We ran r²SCAN on an In atom (neighbours O at 2.13, 2.13, 2.18, 2.22, 2.23 and 2.29 Å; nearest metal Ga at 3.10 Å) in amorphous In-Ga-Zn oxide (In:Ga:Zn = 10:1:1) (defect-free, quenched sample 2) (remark: not checked against measurements; a learned potential made the glass) and found that its In 1s BE shift (initial state only) vs. mean In BE of the defect-free film is 0.18 eV.

When a free-standing [111] nanowire (d = 0.56 nm) of Au [Fm-3m, no. 225] (10 atoms/cell) is calculated with r²SCAN (remark: partly reconstructed from the ideal cut), the DOS at EF is 0.248 states/(eV atom).

We ran HSE06 on the Mg_Ti defect in rutile TiO2 (charge -1, spin 1/2, about Cs symmetry, nucleus: O with 1 Mg at 2.08 Å and 2 Ti at 2.08 to 2.10 Å, with the most spin) (remark: this charge is never the stable one) and found that its Fermi contact hyperfine coupling a_iso of ¹⁷O is -48.7 MHz, its uniaxial hyperfine constant b of the oxygen-17 nucleus (A∥ = a + 2b) is -131 MHz, its ¹⁷O quadrupole coupling constant is -14.9 MHz, its EFG asymmetry (Vxx − Vyy)/Vzz is 0.22, its Voronoi spin population of the atom is 0.892 electrons and its s-projected spin magnetization within the atom's PAW sphere is 0.013 electrons.

When the dissociation step CH3NC(CH3)(O)NCH3(ad) → MeC(NMe)2(ad) + O(ad) on Ru(0001) (Me-amd: N,N'-dimethylacetamidinate) is calculated with rev-vdW-DF2 (remark: this method missed its lab check), the activation energy (Ea) relative to the adsorbed reactant state is 0.40 eV.

We ran scalar-relativistic CCSD(T) on a single gas-phase pair of neutral Ca and V atoms (lowest state identified, spin-unrestricted SCF) (remark: unlike r2SCAN's) and found that its net unpaired electron count at an internuclear distance of 1.3 Å is 1.

We ran ωB97M-V/C-PCM//B3LYP-D4 on the Si etch reaction in which HO2⁻(aq) cleaves the Si-Si bond of the model cluster SiH(SiH3)2-SiH3 and retains its own O-O bond (extra explicit waters: 3, etchant: 1 M, mechanism: associative) (remark: this method missed its lab check) and found that its Gibbs free energy barrier at 25 °C (largest rise from the reactants or any preceding minimum) is 78.8 kJ/mol and its log10 of the Eyring rate constant per bond (s⁻¹) at 25 °C and 1 M etchant is -1.0.

We ran rev-vdW-DF2//r2SCAN+rVV10 on the etch reaction LaCl3(s) + pyridine(g) → LaCl3(py)(g) (py = pyridine) of LaCl3 (bulk) [P63/m] (remark: only r2SCAN+rVV10 has a lab check's verdict) and found that its overall energy of reaction per atom etched is 1.86 eV.

When the surface reaction RuF5(ads) + SiH3(ads) → RuF4(ads) + SiH3F(ads) on the Ru/Si-terminated (110) surface of CsCl-type RuSi is calculated with rev-vdW-DF2 (remark: this method missed its lab check; the saddle has no imaginary mode on a rigid slab; further bonds break past the saddle), the activation energy relative to the separately adsorbed reactants is 0.89 eV.

We ran PW6B95-D3(BJ)//ωB97X-D3(BJ) on the gas-phase reaction of CuI with CH3 to give atomic copper and CH3I (remark: the same calculation in ωB97M-V missed its lab check on transition metals' reaction enthalpies) and found that its enthalpy of reaction at 298 K is 29.1 kJ/mol.

We ran optB88-vdW//rev-vdW-DF2 on SiH adsorbed on Rh(111) (cell cross-section 1.01 nm^2) (remark: the surface itself rearranges) and found that its average formation energy per adsorbed species at 11.9 per square nanometre, relative to SiH4 and H2 in the gas phase is -1.35 eV.

We ran harmonic transition-state theory on rev-vdW-DF2 on the reaction Ti(CH3CH(CH3)O)(NH)* → Ti(CH3CH(CH3)OH)N* on N/Ti-terminated TiN(100) (remark: this method missed its lab check on barriers) and found that its lg(k_fwd/s⁻¹) at 200 °C is -10.7, its lg(k_fwd/s⁻¹) at 300 °C is -6.6, its lg(k_fwd/s⁻¹) at 400 °C is -3.7 and its log10(k_−1/s⁻¹), reverse step, T = 300 °C is 11.2.

We ran PBEsol on perovskite-type SrHfO3 in which magnesium replaces 1 of the strontium atoms in 8 formula units (stress-free, space group Pm, pseudocubic axes a ≤ b ≤ c, single domain at 0 K and fixed strain) (remark: not checked against measurements) and found that its effective dielectric constant along the b axis over a ±1 MV/cm field range is 27.5, its P_ind along b at 1 MV/cm is 2.34 μC/cm2 and its stored energy density at 1 MV/cm along the b axis is 1.17 J/cm³.